We ran PBEsol on ZrMnCu4 [F-43m] and found that its heat of formation is -0.03 eV atom⁻¹. We ran PBEsol on Sc6SiSe3S2 [C2/m] and found that its heat of formation is -1.68 eV atom⁻¹. When Zr2Ni2Ag [P4/mbm] is calculated with optPBE-vdW, the heat of formation is -0.40 eV atom⁻¹. When BaAg3Sb2 [C2/m] is calculated with SCAN+rVV10 (remark: doubtful: it includes the strain energy of another functional's geometry), the heat of formation is -0.45 eV atom⁻¹. We ran rSCAN on CsRbPbCd2Se4 [Cm] (remark: doubtful: it includes the strain energy of another functional's geometry) and found that its heat of formation is -0.97 eV atom⁻¹. We ran WC on CdSnSb2 [I-42d] and found that its heat of formation is 0.00 eV atom⁻¹. When Nb3Ag2 [I4/mmm] is calculated with PET-MAD-S 1.6 (machine-learned potential), the heat of formation is 0.12 eV atom⁻¹. When a two-dimensional crystal of ordered ZrSe0.75Te1.25 [Pm] (1 monolayer) is calculated with r2SCAN+D3(BJ), the heat of formation is -1.15 eV atom⁻¹. We ran PBEsol on ScSbO4 [P21/c] and found that its heat of formation is -2.39 eV atom⁻¹. When Sc2FeRu3C2P2 [Cm] is calculated with vdW-DF2 (remark: doubtful: it includes the strain energy of another functional's geometry), the heat of formation is -0.49 eV atom⁻¹. We ran LAK on ordered AlAs0.5Sb0.5 [I-42d] (remark: doubtful: it includes the strain energy of another functional's geometry) and found that its heat of formation is -0.38 eV atom⁻¹. When Mg4GaSn5 [P4/mmm] is calculated with r2SCAN+D3(BJ)-ATM, the heat of formation is -0.03 eV atom⁻¹. We ran PBEsol+D3(BJ) on ordered K0.5Na0.5GeAs [P3m1] (remark: doubtful: it includes the strain energy of another functional's geometry) and found that its heat of formation is -0.28 eV atom⁻¹. We ran r2SCAN on CuAgSiSSe2 [P21] and found that its heat of formation is -0.38 eV atom⁻¹. We ran r2SCAN-L on Ba6Ga5N [R-3c] (remark: doubtful: it includes the strain energy of another functional's geometry) and found that its heat of formation is -0.55 eV atom⁻¹. We ran PET-OMat-S (machine-learned potential) on padmaite (PdBiSe) and found that its heat of formation is -0.35 eV atom⁻¹.